{"formula": "Ti3Ta3Si4", "sg": "C2", "case": "neutral Ti_Ta center (6-fold site), 30-atom simulation cell", "xc": "r2SCAN meta-GGA", "average outward relaxation of the first-neighbor shell around the defect [Å]": -0.026, "max. displacement of host atoms [Å]": 0.035}
{"formula": "rutile vanadium dioxide", "sg": "P42/mnm", "case": "W_V center, 12.5% W doping", "xc": "AM05", "electronic density of states near the Fermi level (within about 0.4 eV) [states/eV per atom]": 0.502, "spin polarization near the Fermi level [%]": 70.61, "total spin magnetic moment of the cell [μ_B]": 8.85, "highest spin moment of any atom [μ_B]": 1.294}
{"formula": "(1 0 0)-oriented Ti2Pt2Pd surface", "sg": "P4/mbm", "case": "10.9 Å thick film", "xc": "HSE06 hybrid DFT", "calculated electronic band gap [eV]": 0.00}
{"formula": "BaNi2SnSb", "sg": "P4/nmm", "xc": "PBEsol+SOC", "electronic density of states near the Fermi level (within about 0.4 eV) [states/eV per atom]": 0.725}
{"formula": "Li2TlAsS4", "sg": "I-42m", "xc": "r2SCAN meta-GGA", "bulk modulus [GPa]": 31}
{"formula": "RhZn2Ga", "sg": "P63/mmc", "xc": "GAM", "remark": "doubtful: it includes the strain energy of another functional's geometry", "ΔHf [eV atom⁻¹]": -0.24}
{"formula": "Ti2PdN", "sg": "R-3m", "xc": "HISS", "calculated electronic band gap [eV]": 0.00}
{"formula": "Co3AgCu3", "sg": "R3m", "xc": "EAM (force field)", "bulk modulus [GPa]": 133}
{"formula": "PdBr3", "sg": "C2/m", "case": "two-dimensional (2D) nanosheet, 1 layer thick", "xc": "r²SCAN+D3(BJ)-ATM", "ΔHf [eV atom⁻¹]": -0.43}
{"formula": "(1 1 0)-oriented Y4NbN5 surface", "sg": "I4", "case": "10.6 Å thick film", "xc": "HSE06 hybrid DFT", "E_vac − EF [eV]": 2.18}
{"formula": "GaTaO4", "sg": "C2/m", "case": "(001) surface, 19.1 Å film", "xc": "HSE06 hybrid DFT", "mean NN distance [Å]": 1.882, "vertical distance between the film's topmost and bottommost nuclei [Å]": 17.54, "shortest interatomic distance d_min [Å]": 1.787}
{"formula": "TiFeIrGa", "sg": "F-43m", "xc": "HSE06 hybrid DFT", "calculated Eg^dir [eV]": 1.364}
{"formula": "Sr2TaNbO6", "sg": "P4/mmm", "case": "neutral Nb_Ta center, 40-atom simulation cell", "xc": "TM", "electronic density of states near the Fermi level (within about 0.4 eV) [states/eV per atom]": 0.256}
{"formula": "Co2Al2Ge", "sg": "P-3m1", "case": "neutral Ge_Al center, 30-atom simulation cell", "xc": "DFT-LDA", "electronic density of states near the Fermi level (within about 0.4 eV) [states/eV per atom]": 0.580}
{"formula": "Li2ThTl2S4", "sg": "C2/m", "case": "neutral V_Tl center, 36-atom simulation cell", "xc": "r2SCAN meta-GGA", "calculated largest energy gap near the Fermi level [eV]": 2.454, "calculated E_LUMO − E_HOMO [eV]": 0.000}
{"formula": "YLuCl2Br4", "sg": "C2", "xc": "HSE12s", "calculated electronic band gap [eV]": 5.22}
{"formula": "(11-20)-oriented Ti2CoAl surface", "sg": "R3m", "case": "7.1 Å thick film", "xc": "r2SCAN meta-GGA", "remark": "doubtful", "surface energy σ [J/m^2]": 1.61}
{"formula": "D019 WIr3", "xc": "SG4", "electronic density of states near the Fermi level (within about 0.4 eV) [states/eV per atom]": 0.557}
{"formula": "InGaAsP", "sg": "P1", "xc": "r2SCAN meta-GGA", "arithmetic mean of the Voigt and Reuss shear moduli [GPa]": 28.93, "Hill-averaged Young's modulus [GPa]": 75.50, "InGaP2–InGaAs2 mixing energy (Cmmm endmembers as reference) [meV per atom]": 3.717, "ν_VRH": 0.305, "Vickers hardness (empirical model) [GPa]": 4.369, "longitudinal sound speed in the polycrystalline material [km/s]": 4.657}
{"formula": "WMoS3Se", "sg": "Cm", "case": "two-dimensional (2D) nanosheet, number of layers: 5", "xc": "r²SCAN+D3(BJ)-ATM", "remark": "doubtful", "E_vac − EF [eV]": 5.80}
{"formula": "(1 1 0)-oriented Hf2MoRu surface", "sg": "P4/mmm", "case": "6.8 Å thick film", "xc": "r2SCAN meta-GGA", "calculated electronic band gap [eV]": 0.00}
{"formula": "Sc5RuAl4", "sg": "P4/mmm", "case": "(110) surface, 4.7 Å film", "xc": "optPBE-vdW", "electronic density of states near the Fermi level (within about 0.2 eV) [states/eV per atom]": 0.866}
{"formula": "(1 1 0)-oriented Co2ZnSi surface", "sg": "P4/mmm", "case": "15.2 Å thick film", "xc": "r²SCAN+rVV10", "calculated electronic band gap [eV]": 0.00}
{"formula": "CdHg3STe3", "sg": "Amm2", "xc": "MACE-MPA-0 (machine-learned potential)", "ΔHf [eV atom⁻¹]": -0.25}
{"formula": "Ba3Ca", "sg": "P4/mmm", "case": "(110) surface, 6.8 Å film", "xc": "DFT (PBEsol)", "E_vac − EF [eV]": 2.46}
{"formula": "(1 1 0)-oriented CoPtCu surface", "sg": "P4mm", "case": "5.7 Å thick film", "xc": "DFT (PBEsol)", "net magnetization [Bohr magnetons per atom]": 0.70}
{"formula": "Ir3Rh", "sg": "P4/mmm", "case": "neutral V_Ir center (next to 8 Ir and 4 Rh), 32-atom simulation cell", "xc": "HSE06 hybrid DFT", "electronic density of states near the Fermi level (within about 0.4 eV) [states/eV per atom]": 0.749}
{"formula": "HfTi3O8", "sg": "Immm", "xc": "HSE06 hybrid DFT", "ΔHf [eV atom⁻¹]": -3.27}
{"formula": "(1 1 0)-oriented Ti3FeN surface", "sg": "Cmcm", "case": "8.6 Å thick film", "xc": "r²SCAN+rVV10", "E_vac − EF [eV]": 3.16}
{"formula": "1T-HfSe2", "sg": "P-3m1", "case": "Mo substituting for Hf, 1 in 9", "xc": "r²SCAN+rVV10", "total spin magnetic moment of the cell [μ_B]": 2.047, "highest spin moment of any atom [μ_B]": 1.683}
{"formula": "NbW3Mo2C3", "sg": "P3m1", "case": "neutral C_i center, supercell size: 36 atoms, reference: pure elements", "xc": "rev-vdW-DF2", "remark": "doubtful: it includes the strain energy of another functional's geometry", "energy of formation [eV]": 0.64}
{"formula": "CoVO4", "sg": "C2/m", "case": "(001) surface, 5.9 Å film", "xc": "DFT (PBEsol)", "remark": "doubtful", "surface energy σ [J/m^2]": 0.78}